Computed values

dissociation of adsorbed SiH4 into adsorbed SiH3 and H on CO-precovered Ni/Si-terminated NiSi(111) (8.6 CO/nm²), surface cell area 1.16 nm²; rev-vdW-DF2 (remark: the surface itself rearranges; the layer rearranges into a higher form than its reference, and a lower one may exist; the barrier may be too low, as DFT didn't follow the whole path); Si-H separation at the saddle point for the dissociating bond 1.94 Å; TS imaginary mode frequency with a frozen slab (absolute value) 271 cm-1; Bader charge on the adsorbate in the transition state (net) 0.11 e; ΔZPE‡ (forward) -0.03 eV